DFT results

TaAu (P4/mmm), in the unit cell of TaPt
functional: r²SCAN
remark: without LO-TO splitting
ω_max(Γ): 181 cm-1

wurtzite magnesium telluride (P6₃mc), strained +3% in shear between [112̄0] and [0001]
functional: GGA-PBEsol
remark: without LO-TO splitting
ω_max(Γ): 261 cm-1

ReB2-type ruthenium diboride, uniaxially strained by +2% along [0001]
functional: HSE
remark: without LO-TO splitting
ω_max(Γ): 700 cm-1

Ti₃AlB (Pm3̄m)
functional: PET-OMat-S (machine-learned potential)
remark: without LO-TO splitting
ω_max(Γ): 705 cm-1

CaPdGa₂Sn (I4mm), in the unit cell of CaPdGa₂Ge
functional: PET-OMat-S (machine-learned potential)
remark: without LO-TO splitting
ω_max(Γ): 226 cm-1

Hf₂Ta₂CN (Cmmm)
functional: PET-OMAD-S (machine-learned potential)
remark: without LO-TO splitting
ω_max(Γ): 722 cm-1

full-Heusler MnCo₂Si, (110) in-plane biaxial strain of +1.5%
functional: HSE
remark: without LO-TO splitting
ω_max(Γ): 323 cm-1

CaCd₂ZnO₄ (Imma)
functional: MACE-MPA-0 (machine-learned potential)
remark: without LO-TO splitting
ω_max(Γ): 475 cm-1

V₂TaSn (Cmcm), (001) in-plane biaxial strain of -2.25%
functional: HSE
remark: without LO-TO splitting
ω_max(Γ): 314 cm-1

Cs₅AuO₂Te (P4/mmm)
functional: GGA-PBEsol
remark: without LO-TO splitting
ω_max(Γ): 575 cm-1

GaScAl₂N₄ (Cm)
functional: r²SCAN
remark: without LO-TO splitting
ω_max(Γ): 734 cm-1

TiAl3-type Pd3In (I4/mmm), +2.25% uniaxial strain along [110]
functional: PET-OMat-S (machine-learned potential)
remark: without LO-TO splitting
ω_max(Γ): 189 cm-1

Hf₂MoC₃ (P3̄m1)
functional: GGA-PBEsol
remark: without LO-TO splitting
ω_max(Γ): 638 cm-1

CuAgZnSiSTe₃ (P1), (001) in-plane biaxial strain of +0.8%
functional: GGA-PBEsol
remark: without LO-TO splitting
ω_max(Γ): 416 cm-1

AlB2-type tantalum diboride (P6/mmm), (101̄0) in-plane biaxial strain of +2.4%
functional: HSE
remark: doubtful; without LO-TO splitting
ω_max(Γ): 806 cm-1

Zn₃CdSSe₂Te (P1), uniaxially strained by +1.6% along [001]
functional: r²SCAN
remark: without LO-TO splitting
ω_max(Γ): 284 cm-1